When tetragonal Pd3FeAg2 (space group P4/mmm, No. 123) is calculated with DFT (PBEsol) (remark: doubtful: it relaxed to a cell whose proportions differ from the given one's by over 8%), the magnetic moment is 0.60 μB/atom.
When orthorhombic GaB4As4Sb (space group Imm2, No. 44) (at the lattice parameters of GaB4P4Sb) is calculated with HISS, the calculated smallest direct gap is 0.704 eV.
We ran HSE06 hybrid DFT on tetragonal Y2ScAg3 (space group P4/mmm, No. 123) and found that its calculated band gap is 0.00 eV.
When 1T-VSe2 (uniaxially strained by +2% along [0001]) is calculated with r2SCAN+rVV10, the magnetic moment is 0.36 μB/atom.
We ran HSE06 hybrid DFT on hexagonal Y3Sc3AuSi2 (space group P-62m, No. 189) (remark: doubtful: it includes the strain energy of another functional's geometry) and found that its formation energy is -0.67 eV/atom.
We ran N12-SX on Sn2TiS3Se3 (space group P3m1) (at 1 GPa) and found that its calculated band gap is 0.97 eV.
When monoclinic Sn2GePb5 (space group Pm, No. 6) is calculated with HSE03, the volume is 37.9 Å³/atom.
When orthorhombic Zr3TaCN3 (space group Amm2, No. 38) is calculated with r2SCAN+SOC, the formation energy is -1.55 eV/atom.
We ran MACE-MPA-0 (machine-learned potential) on tetragonal TaMo8 (space group I4/mmm, No. 139) (strained +0.75% in shear between [001] and [100]) and found that its lowest optical phonon at the zone centre (negative if imaginary) is 125.8 cm⁻¹.
When cubic NbAlCo4 (space group F-43m, No. 216) is calculated with HSE06 hybrid DFT (remark: doubtful), the formation energy is -0.20 eV/atom.
We ran DFT (PBEsol) on orthorhombic MnCoPtNi (space group Pmmm, No. 47) ((001) in-plane biaxial strain of +1.5%) (remark: without LO-TO splitting) and found that its highest zone-center phonon is 259 cm-1.
When orthorhombic Ti2TaCN2 (space group Imm2, No. 44) is calculated with optPBE-vdW, the density of states within about 0.2 eV of the Fermi level is 0.393 states/eV per atom.
We ran OFR2 on tetragonal CaNbP (space group P4/nmm, No. 129) and found that its volume is 19.8 Å³/atom.
We ran HSE06 hybrid DFT on trigonal PtRh2 (space group P-3m1, No. 164) (at the lattice parameters of PtPd2) and found that its calculated band gap is 0.00 eV.
When scheelite CaWO4 is calculated with HSE06 hybrid DFT, the calculated smallest direct gap is 5.827 eV.
We ran HISS on tetragonal Y3Co2Zn (space group P4/mmm, No. 123) (remark: without LO-TO splitting) and found that its highest zone-center phonon is 175 cm-1.